First-principles data

compound; symmetry; functional; result
monoclinic La₂SrF₈; Cm; r²SCAN; "mean Bader basin volume (Sr) 17.3 Å³; mean Bader basin volume (La) 17.6 Å³; mean Bader basin volume (F) 14.6 Å³"
triclinic C₁₅H₁₅N₃O₂; P-1; r2SCAN+rVV10; "electrons per atom (filled shells, C 2p) 2.7; band centre from the valence band top (filled shells, C 2p) -5.56 eV; electrons per atom (filled shells, H 1s) 0.6; band centre from the valence band top (filled shells, H 1s) -6.24 eV; electrons per atom (filled shells, O 2p) 4.7; band centre from the valence band top (filled shells, O 2p) -4.56 eV"
monoclinic Ag₂KCs₃Sb₂; Pm; r2SCAN+rVV10; "bulk over shear modulus 2.57; longitudinal sound speed 2.38 km/s; transverse sound speed 1.21 km/s; mean sound speed 1.35 km/s; Debye temperature 119 K; minimum lattice thermal conductivity 0.23 W/(m K)"
Fr2PdI2Cl4; I4/mmm; r2SCAN+rVV10; "hole mass (in the ab plane) 1.8 m_e; hole mass (along c) 1.2 m_e"